DFT results

compound	symmetry	case	theory	result	expt.
Mg5MnSb4	P3m1	for T = 300 K	r2SCAN+rVV10	lattice thermal conductivity along the a axis 1.4 W/m-K; κL along b 1.4 W/m-K; κL,c 1.2 W/m-K	-
K4ZnAs2	R-3m	at 300 K	r2SCAN+rVV10	κ_lat 1.3 W/m-K; lattice thermal conductivity without isotope scattering 1.3 W/m-K; lattice thermal conductivity κL for 100 nm grains 1.1 W/m-K; phononic thermal diffusivity 1.2 mm²/s; isochoric heat capacity per unit volume 1.13 MJ/(m³ K); anharmonic linewidth/frequency (heat-capacity-weighted, %) 3.5	-
AgGaGeS4	I-4	for T = 300 K	DFT (r2SCAN)	lattice thermal conductivity along the a axis 2.6 W/m-K; κL along b 2.6 W/m-K; κL,c 2.9 W/m-K	AgGaGeS4 (Fdd2): thermal conductivity = 0.399 W/(m K) (single crystal, 298 K)
BiSc(BO3)2	R-3	for T = 300 K	DFT (r2SCAN)	lattice thermal conductivity along the a axis 5.1 W/m-K; κL along b 5.1 W/m-K; κL,c 3.9 W/m-K	-
In4SnSe8	R3m	for T = 600 K	r2SCAN+rVV10	lattice thermal conductivity along the a axis 0.85 W/m-K; κL along b 0.85 W/m-K; κL,c 0.91 W/m-K	-
Ba2HI2F	P-4m2	at 600 K	r2SCAN+rVV10	κ_lat 1.0 W/m-K; lattice thermal conductivity without isotope scattering 1.0 W/m-K; lattice thermal conductivity κL for 100 nm grains 0.91 W/m-K; phononic thermal diffusivity 0.72 mm²/s; isochoric heat capacity per unit volume 1.39 MJ/(m³ K); anharmonic linewidth/frequency (heat-capacity-weighted, %) 8.0	-
Cs2CuF4	Cmce	for T = 300 K	DFT (r2SCAN)	lattice thermal conductivity along the a axis 1.0 W/m-K; κL along b 1.4 W/m-K; κL,c 1.4 W/m-K	-
CuScS2	C2/m	at 600 K	DFT (r2SCAN)	κ_lat 1.6 W/m-K; lattice thermal conductivity without isotope scattering 1.6 W/m-K; lattice thermal conductivity κL for 100 nm grains 1.2 W/m-K; phononic thermal diffusivity 0.72 mm²/s; isochoric heat capacity per unit volume 2.22 MJ/(m³ K); anharmonic linewidth/frequency (heat-capacity-weighted, %) 7.8	-